Computed values

[PBEsol on HSE06 geometries] monoclinic gallium(III) oxide, defect pair of a zinc atom occupying a gallium lattice site and a germanium atom occupying a gallium lattice site, charge +1, spin 1/2, on the Ga site with 4 O at a mean 1.84 Å and the Ga site with 4 O at a mean 1.84 Å, about C1 symmetry, nucleus: Ge with 4 O at 1.74 to 1.78 Å, part of the defect, 4.73 Å from the atom with the most spin (remark: the isotropic part lacks core polarization): a_iso(⁷³Ge) = 0.23 MHz, ⁷³Ge axial hyperfine parameter b (defined by A∥ = a + 2b) = -0.02 MHz
[PBEsol on HSE06 geometries] diamond-cubic germanium (space group No. 227), defect pair of a sulfur substitutional and a carbon substitutional, at the measured lattice, charge +1, spin 1/2, about C3v symmetry, nucleus: Ge with 4 Ge at 2.44 to 2.50 Å, 3.9 Å from the atom with the most spin, mean of 6 alike (remark: the isotropic part lacks core polarization): a_iso(⁷³Ge) = -3.90 MHz, ⁷³Ge axial hyperfine parameter b (defined by A∥ = a + 2b) = -0.42 MHz
[r2SCAN on HSE06 geometries] zinc-blende Si0.5Ge0.5 (space group No. 216), gold atom occupying a silicon lattice site, an ordered alloy, charge +1, spin 1, about C1 symmetry, nucleus: Ge with 3 Si at 2.39 to 2.40 Å and 1 Au at 2.50 Å, 2.5 Å from the atom with the most spin (remark: the ground state is unsure; the isotropic part lacks core polarization): a_iso(⁷³Ge) = -18.0 MHz, ⁷³Ge axial hyperfine parameter b (defined by A∥ = a + 2b) = -6.42 MHz
[DD-PBE0 on HSE06 geometries] rutile germania (space group No. 136), osmium atom occupying a germanium lattice site, charge 0, spin 1, about D2h symmetry, nucleus: Ge with 6 O at 1.88 to 1.91 Å, 3.44 Å from the atom with the most spin, mean of 4 alike (remark: the isotropic part lacks core polarization): a_iso(⁷³Ge) = 1.27 MHz, ⁷³Ge axial hyperfine parameter b (defined by A∥ = a + 2b) = -0.04 MHz
[r2SCAN on HSE06 geometries] monoclinic zirconium dioxide (space group No. 14), defect pair of a germanium atom occupying a zirconium lattice site and a gallium atom occupying a zirconium lattice site, charge 0, spin 1/2, about C1 symmetry, nucleus: Ge with 6 O at 1.87 to 2.00 Å, part of the defect, 1.88 Å from the atom with the most spin (remark: a lower, rearranged state exists; the isotropic part lacks core polarization): a_iso(⁷³Ge) = 11.0 MHz, ⁷³Ge axial hyperfine parameter b (defined by A∥ = a + 2b) = 0.27 MHz
[r2SCAN on HSE06 geometries] hexagonal lanthana (space group No. 164), defect pair of a nitrogen atom occupying an oxygen lattice site and a germanium atom occupying a lanthanum lattice site, charge +3, spin 1/2, on the O site with 4 La at a mean 2.39 Å, about C1 symmetry, nucleus: Ge with 3 O at 1.75 to 1.77 Å and 1 N at 1.91 Å, part of the defect, 1.91 Å from the atom with the most spin (remark: the isotropic part lacks core polarization): a_iso(⁷³Ge) = 18.6 MHz, ⁷³Ge axial hyperfine parameter b (defined by A∥ = a + 2b) = 0.67 MHz
[DD-PBE0 on HSE06 geometries] α-Al2O3 (space group R-3c), Ge on Al's site next to Zr on Al's site, charge +1, spin 1/2, about C3 symmetry, nucleus: Ge with 3 O at 1.82 Å, part of the defect and with the most spin (remark: this charge is never the stable one; the isotropic part lacks core polarization): a_iso(⁷³Ge) = -987 MHz, ⁷³Ge axial hyperfine parameter b (defined by A∥ = a + 2b) = -14.3 MHz
[DD-PBE0 on HSE06 geometries] alpha-quartz SiO2 (space group P3221), Ge on Si's site next to Zr on Si's site, charge -1, spin 1/2, about C1 symmetry, nucleus: Ge with 4 O at 1.80 to 1.95 Å, part of the defect and with the most spin (remark: a lower, rearranged state exists; the isotropic part lacks core polarization): a_iso(⁷³Ge) = -809 MHz, ⁷³Ge axial hyperfine parameter b (defined by A∥ = a + 2b) = -18.0 MHz
[HSE06] cubic yttria (space group No. 206), defect pair of a germanium atom occupying an yttrium lattice site and a germanium atom occupying an yttrium lattice site, charge -1, spin 1/2, on the Y site with 6 O at a mean 2.28 Å and the Y site with 6 O at a mean 2.28 Å, about C1 symmetry, nucleus: Ge with 3 O at 1.92 to 2.03 Å, part of the defect, 3.73 Å from the atom with the most spin (remark: this charge is never the stable one; the isotropic part lacks core polarization): a_iso(⁷³Ge) = -0.80 MHz, ⁷³Ge axial hyperfine parameter b (defined by A∥ = a + 2b) = -0.10 MHz
[HSE06] 4H-SiC (space group P63mc), Ge on Si's site next to O on C's site, 4H polytype, charge +1, spin 1/2, on the hexagonal site of C and the quasi-cubic site of Si, about Cs symmetry, nucleus: Ge with 3 C at 1.93 Å, part of the defect and with the most spin (remark: the isotropic part lacks core polarization): a_iso(⁷³Ge) = -198 MHz, ⁷³Ge axial hyperfine parameter b (defined by A∥ = a + 2b) = -26.7 MHz